Compound	System	Method	Remark	Result
MoSi2-type Ti$_{2}$Zn	r2SCAN structure	PBEsol	-	v$_{F}$ (Fermi-surface average) 3.11 ×10⁵ m/s
TiI3* on Al-terminated Al3Ti(110)	-	detailed balance with unit sticking on RPBE//rev-vdW-DF2	the same calculation in rev-vdW-DF2 missed its lab check on binding energies	log10 k$_{des}$ (s⁻¹) at 200 °C -0.2; log10 k$_{des}$ (s⁻¹) at 300 °C 2.9; log10 k$_{des}$ (s⁻¹) at 400 °C 5.0
a-HfO$_{2}$-coated a-Al$_{2}$O$_{3}$	O atom (bonded to 3 Hf at 2.06 to 2.22 Å; 1.7 Å from the defect's centre; 2.6 Å into the amorphous HfO2 from the interface) at an O vacancy (charge +2; 4.1 Å into the amorphous HfO2 from the interface) in a stack	HSE06	one small model of the interface	O IAO charge (ground state) -0.79 e
the aqueous equilibrium [Au(H2O)2]⁺ + C2H2N3⁻ ⇌ [Au(C2H3N3)(OH)] + H2O	ligand, in any protonation state: 1,2,4-triazole	r²SCAN-D4/SMD//B3LYP-D4 with 12 explicit outer waters	the same calculation in ωB97M-V/SMD missed its lab check; the method's mean absolute error on like measurements is 1.9 log units	log10 of the association constant at 25 °C 13.0